Compound  Symmetry  System  Theory  Remark  Result
4H-silicon carbide  -  silicon-site vacancy next to fluorine at an interstitial site (V_Si–F_i), 4H polytype, charge 0, spin 3/2, on the hexagonal site of Si, about Cs symmetry, nucleus: C with 4 Si at 1.87 to 1.89 Å, 2.87 Å from the atom with the most spin, mean of 3 alike  DD-PBE0 on HSE06 geometries  a state with opposed spins is lower; not HSE06's ground state  carbon-13 contact hyperfine coupling 6.04 MHz; dipolar part of the ¹³C hyperfine interaction, (A∥ − A_iso)/2 1.37 MHz; Voronoi spin population of the atom 0.037 electrons
silicon (100) surface in the 2×1 reconstruction with one fluorine atom at each end of every dimer  -  etch step (*O)(*Si)(*SiF)SiF + HF(g) → (*O)(*Si)SiF2 + *SiHF (HF breaking the Si-Si dimer bond; O inserted in one of its back bonds), supercell cross-section 1.18 nm²  transition-state theory on RPBE//r2SCAN+rVV10  r2SCAN+rVV10 missed its lab check on barriers  base-10 logarithm of the reaction rate in s⁻¹ per unoccupied site, starting from the gaseous reactant at 1 Torr and 25 °C -21.0; base-10 logarithm of the reaction rate in s⁻¹ per unoccupied site, starting from the gaseous reactant at 1 Torr and 250 °C -10.6; base-10 logarithm of the reaction rate in s⁻¹ per unoccupied site, starting from the gaseous reactant at 1 Torr and 600 °C -5.0
zinc-blende AlAs  F-43m  S on As's site, charge +1, no free-carrier scattering, 1e20 defects/cm³  r2SCAN + T-matrix and Boltzmann transport  this method missed its lab check on dopants that give free carriers; the defect's scattering is probably a little low  mode-averaged phonon-defect scattering rate at 0.5 THz with only the interatomic force constants (IFCs) perturbed 0.00043 ns⁻¹; mode-averaged phonon-defect scattering rate at 1 THz with only the interatomic force constants (IFCs) perturbed 0.0086 ns⁻¹; mode-averaged phonon-defect scattering rate at 1.5 THz with only the interatomic force constants (IFCs) perturbed 0.065 ns⁻¹; mode-averaged phonon-defect scattering rate at 2 THz with only the interatomic force constants (IFCs) perturbed 0.40 ns⁻¹; mode-averaged phonon-defect scattering rate at 3 THz with only the interatomic force constants (IFCs) perturbed 8.3 ns⁻¹; mode-averaged phonon-defect scattering rate at 4 THz with only the interatomic force constants (IFCs) perturbed 8.9 ns⁻¹
HexSH adsorbed on β-Si3N4(0001) with 6.0 NH2 and 6.0 NH per nm²  -  not dissociated, surface concentration 0.67E14 cm-2  r2SCAN+rVV10  -  q_ads (Bader, net) -0.01 e; VL shift upon adsorption -0.10 eV
I⁺ + C + 2e⁻ channel in the electron ionization of gas-phase CI  -  -  r2SCAN-D4//ωB97X-D3(BJ)  not checked against measurements  thermochemical reaction threshold ΔE(0 K) 13.27 eV
the gas-phase reaction TiCl3(OCH2CF3) → TiCl3 + OCH2CF3  -  -  ωB97M-V//PBE0-D3(BJ)  not checked against measurements; unsure, as CCSD(T) disagrees  bond dissociation energy at 298 K (as an enthalpy) 363.5 kJ/mol; Gibbs energy change on reaction at 298 K and 1 bar 312 kJ/mol; Gibbs energy change on reaction at 500 K and 1 bar 275 kJ/mol; Gibbs energy change on reaction at 700 K and 1 bar 238 kJ/mol
amorphous SiO2 with 4.1 OH per nm²  -  C atom (in C12H33HfN4; bonded to 3 H and C; C-C 1.53 Å; one of 3 alike) of reacted Hf(NEtMe)4 (turned into C12H33HfN4 (with H from the slab, on O)), coverage 0.69 per nm²  r2SCAN+rVV10  one small patch, and a learned potential made the glass; the surface is metastable, as it has a lower form; other products may be lower  bond distance R(C–H) 1.09 angstrom; vertical distance above the highest heavy atom of the adsorbate-free surface 3.1 angstrom
the reaction SiH3I* → SiH2I* + H* on Si-terminated tetragonal WSi2(112)  -  -  r2SCAN+rVV10//rev-vdW-DF2  the same calculation in rev-vdW-DF2 missed its lab check; DFT didn't follow the whole path  intrinsic activation energy of the surface step, from the adsorbed reactant 0.33 eV; E_TS − E(gas-phase reactant) -0.19 eV
gaseous Ni(O)H  -  name: hydridooxonickel  ωB97M-V//ωB97X-D3(BJ)  a ground state's spin is unsure  Ni 3d character of the vertically ionized orbital 91 %; Ni 4s character of the vertically ionized orbital 4 %; O 2p character of the vertically ionized orbital 4 %; root-mean-square radius of the orbital emptied on vertical ionisation 0.8 angstrom
In2O3 in the amorphous state  -  In atom (bonded to 5 O; 3.10 Å from the defect) at interstitial H (charge -1; as a hydroxyl; nearest metals In at 2.6 Å, In at 2.7 Å, In at 2.8 Å, In at 2.8 Å and In at 3.1 Å)  r2SCAN  such values missed their lab check, which had only other elements; a learned potential made the glass; it may ionize in a larger cell; metals trap two of the electrons, and in HSE06 such forms are almost never as stable as charge +1; includes a lasting rearrangement of the glass  QCC C_Q for In-115 -81 MHz; asymmetry η_Q of the quadrupole coupling tensor 0.59
(111) facet of NiSi, Ni/Si-terminated, with adsorbed SiH  -  cell cross-section 1.16 nm^2  r2SCAN+rVV10//rev-vdW-DF2  not checked against measurements  E_f per adsorbate at 0.9 nm⁻² (average, referenced to SiH4(g) and H2(g)) -1.21 eV; E_f per adsorbate at 2.6 nm⁻² (average, referenced to SiH4(g) and H2(g)) -1.22 eV; E_f per adsorbate at 7.8 nm⁻² (average, referenced to SiH4(g) and H2(g)) -0.52 eV; E_f per adsorbate at 10.4 nm⁻² (average, referenced to SiH4(g) and H2(g)) -0.41 eV; E_f per adsorbate at 12.1 nm⁻² (average, referenced to SiH4(g) and H2(g)) -0.32 eV
a-Al2O3 with an OH site density of 7.2 sites/nm²  -  reaction O-H* + HfCp(OMe)3 → O-Hf(C5H5)(OMe)2* + MeOH (HfCp(OMe)3 = (cyclopentadienyl)trimethoxohafnium), supercell area 1.11 nm², p_gas = 10 Pa  transition-state theory on HSE06-D3(BJ)//r2SCAN+rVV10  r2SCAN+rVV10 missed its lab check on sticking probabilities; a lower path may exist; one patch of a glass that a learned potential made; the slab has a lower form  Arrhenius parameter E_a for the rate constant from the adsorbed state at 250 °C 0.18 eV; log10 of the forward rate constant from the adsorbed state (s⁻¹) at 250 °C 9.9; decadic logarithm of the reverse reaction rate constant, k in s⁻¹, at 250 °C 11.1; log10 of the reaction probability per surface collision at 250 °C 0.0
substitutional Si at the Al site in an amorphous Al2O3 stack between TiN(001) electrodes  -  interface 1, 3.0 Å from the electrode's outer plane, site bound to 4 O, 8.6×10¹³ /cm²  HSE06  one site in one model; includes a wider rearrangement of the stack; a hybrid's energy for a metal is a doubtful reference; not checked against measurements  formation energy at the electrode's Fermi level (against Si and fcc Al) 2.47 eV
gas-phase reaction RhHBr2 → RhBr + HBr  -  -  PBE0-D3(BJ)  not checked against measurements; the saddle lies below the separated products; the functionals disagree widely; a ground state's spin is unsure; the products need a change of spin  Δ‡H at 298 K (one step) 92.5 kJ/mol; single-step entropy of the transition state relative to the reactants at 298 K and 1 bar 0 J/(mol K)
amorphous In-Ga-Zn oxide (In:Ga:Zn = 1:3:6)  -  O atom (bonded to 2 In and 1 Zn; 3.69 Å from the defect) at an O vacancy (charge 0; the missing O was bonded to 1 In, 1 Ga and 1 Zn; nearest metals Ga at 1.7 Å, In at 1.8 Å, Zn at 2.5 Å, Zn at 3.3 Å and Zn at 3.5 Å)  HSE06 on r2SCAN geometries  such values missed their lab check; a learned potential made the glass  ¹⁷O quadrupolar coupling constant C_Q 4.90 MHz
O vacancy with 2 added H atoms near the amorphous HfO2/amorphous In2O3 interface  -  1.3 Å into the a-In2O3 from interface 1  HSE06  one site in one model; shallow levels aren't counted; the passivant doesn't stay bonded at the defect; a nearby site is lower; a lower state of another sort isn't counted  charge state stable throughout the band gap of amorphous In2O3 4 e